[QSGW] TlPtNb [F-43m, no. 216]: calculated bandgap energy = 1.02 eV
[DFT (PBEsol)] Ba2CoZnO2Se2 [P3m1], on the lattice of Sr2CoZnO2Se2: calculated bandgap energy = 0.00 eV
[DFT (r2SCAN)] Zn4HgMg3Se8 [P3m1, no. 156]: calculated bandgap energy = 1.06 eV
[GW (G0W0 from HSE06)] LaPbSbO6 [P312], at 15 GPa: calculated bandgap energy = 4.80 eV
[hybrid DFT (HSE06)] Al2In2PSb3 [R3m, no. 160], -3% biaxial strain in the (0001) plane: calculated bandgap energy = 0.00 eV
[HISS] In2ZnGeO6 [R3, no. 146]: calculated bandgap energy = 4.31 eV
[v2-sregTM] rhombohedral BaBiO3 [R-3], +1.12% shear strain between [1-100] and [0001] (remark: doubtful: the cells may differ in a second way, such as a distortion that only some of them made, so their differences needn't come from the stated change): calculated bandgap energy = 0.25 eV
[OFR2] Ti2O [P4_2/mnm, no. 136]: calculated bandgap energy = 0.00 eV
[HSE06+D3(BJ)] Al3InSe4 [P6_3mc, no. 186], at 1.5 GPa: calculated bandgap energy = 1.44 eV
[rSCAN] SrBe2PAs [I4mm]: calculated bandgap energy = 0.91 eV
[hybrid DFT (HSE06)] Co4NbTa3Ge4 [P-43m, no. 215], +1% uniaxial strain along [110], other dimensions held: calculated bandgap energy = 1.71 eV
[hybrid DFT (HSE06)] Sc2MgC [R-3m, no. 166]: calculated bandgap energy = 0.00 eV
[mTASK] RaSe2 [C2/c]: calculated bandgap energy = 1.82 eV
[hybrid DFT (HSE06)] NaC2O2 [C2/m, no. 12]: calculated bandgap energy = 3.47 eV
[HISS] ScCl3 [Pm-3m, no. 221]: calculated bandgap energy = 4.78 eV
[HISS] CoIrRuNb [Pmmm, no. 47], at 1.5 GPa: calculated bandgap energy = 0.00 eV